Simulation summary

Formula	Symmetry	System	Theory	Remark	Result
Cs2HgZn2GeTe6	C2/c	temperature: 300	r²SCAN	-	phonon thermal conductivity along the c axis at 300 K from r2SCAN Boltzmann transport calculations 0.20 W/mK
CsBaSb	P6₃/mmc, #194	-	r²SCAN	-	density 5.10 g/cc; decomposition energy (negative if stable) 25 meV per atom; E_coh 2.74 eV atom⁻¹
LaAlN₂	Pbca, #61	-	HSE	-	average volume per atom 14.9 Å³ per atom
Tl2PbIn2S5	Cm	-	r²SCAN	-	magnetic moment per atom 0.00 μB/atom
Ti2VWC4	I-4m2	-	r²SCAN	the magnetic order is undecided	largest site-resolved magnetic moment 0.36 μB; saturation magnetic polarisation J_s 0.00 T; magnitude of the spin polarization at the Fermi level 0.00 %; energy of the lowest non-ferromagnetic order relative to the ferromagnetic state -2 meV per magnetic atom
beta-manganese selenide	-	-	r²SCAN	-	bulk modulus 52 GPa
ScZrTc₂	Fm3̄m, #225	-	GGA-PBEsol	-	enthalpy of formation -0.20 eV atom⁻¹
Ta₂MoN₃	P6̄2m, #189	(224̄1) surface plane	r²SCAN	-	E_surf 2.51 J m-2
TlGaTe₂ (thallium gallium telluride)	I4/mcm, #140	temperature: 600, bands: hse06, carriers: electrons, doping: 19	perturbation theory (r2SCAN)	-	ion-clamped dielectric constant passed to AMSET 11.1
Li5Sc4NbRh4CdSn5	I-4	start: r²SCAN	GW (G0W0 from r2SCAN)	-	calculated bandgap energy 1.03 eV
Lu₂ScAlO₆	P2₁/c, #14	-	r2SCAN with the gap of HSE06, with independent particles	-	largest principal value of the long-wavelength refractive index n_∞ 1.98; effective single-oscillator energy 11.2 eV
ZrRhSn	F4̄3m, #216	-	phonons alone in r2SCAN, at 300 K	-	electron mean free path λ at 300 K (r2SCAN) 1.2 nm
Mg₂Ni₉Ge₇	P3̄m1, #164	-	phonons alone in r2SCAN, at 300 K	-	electron mean free path λ at 300 K (r2SCAN) 6.2 nm
Sr₃La₂O₆	C2/m, #12	-	HSE	-	calculated minimum direct energy gap 5.28 eV; calculated band gap including spin-orbit coupling 5.22 eV; density 5.15 g/cc; decomposition energy (negative if stable) 107 meV per atom
MgSb2O6	P42/mnm	temperature: 300	r²SCAN	-	lattice thermal conductivity along the most conductive direction at 300 K (BTE, r2SCAN) 32.96 W/mK; isotopically pure average lattice thermal conductivity at 300 K (r2SCAN, BTE) 29.85 W/mK; four-phonon (4ph) share of scattering among the phonons responsible for heat transport at 300 K from the Peierls–Boltzmann equation in r2SCAN 2.6 %; phonon mean free path at which the normalized cumulative κ_L reaches 0.5 (BTE with r2SCAN, T = 300 K) 111.3 nm; phononic thermal conductivity κ_ph parallel to the crystallographic a axis at 300 K from the BTE at the r2SCAN level 27.62 W/mK; κ_L along b at 300 K (r2SCAN, phonon BTE) 27.62 W/mK
CsGe₂Br₅	P1, #1	(001) surface plane	r2SCAN+rVV10	-	E_surf 0.16 J m-2